okayamalite (Ca2SiB2O7) by r2SCAN -> heat of formation -3.08 eV atom⁻¹
Sr6FeTi3O14 (P4mm, tetragonal) by r2SCAN+U -> heat of formation -3.16 eV atom⁻¹
Eu2PBr (R-3m, rhombohedral) by r2SCAN+rVV10 -> heat of formation -1.83 eV atom⁻¹
lithium scandium oxide (LiScO2) (I41/amd, tetragonal) by r2SCAN -> heat of formation -3.25 eV atom⁻¹
Cs3Y2Br9 (R-3c, rhombohedral) by r2SCAN+rVV10 -> heat of formation -2.17 eV atom⁻¹
LaCrO4(OH) (P21/c, monoclinic) by r2SCAN -> heat of formation -2.41 eV atom⁻¹
Na5Zr2F13 (C2/m, monoclinic) by r2SCAN -> heat of formation -3.59 eV atom⁻¹
Ba2CdWO6 (C2/m, monoclinic) by r2SCAN -> heat of formation -2.64 eV atom⁻¹
tantalum(III) nitride (TaN) (I41md, tetragonal) by r2SCAN -> heat of formation -1.30 eV atom⁻¹ [expt.: TaN (phase not stated): formation enthalpy -58.2 kcal/mol (298 K)]
AgGa5Se4S4 (P-42m, tetragonal) by r2SCAN -> heat of formation -0.70 eV atom⁻¹
Mg2HgZnS4 (I-42m, tetragonal) by r2SCAN -> heat of formation -1.11 eV atom⁻¹
Rb2MnSe2 (Ibam) by r2SCAN+rVV10 -> heat of formation -1.28 eV atom⁻¹
Ca2PtN2 (I4/mmm, tetragonal) by r2SCAN -> heat of formation -0.86 eV atom⁻¹
BiCrO4 (P2/c, monoclinic) by r2SCAN+U+rVV10 -> heat of formation -1.63 eV atom⁻¹
La2Hf2O7 (P21) by r2SCAN -> heat of formation -3.81 eV atom⁻¹
Ca2FeReO6 (P21/c) by r2SCAN+U -> heat of formation -2.49 eV atom⁻¹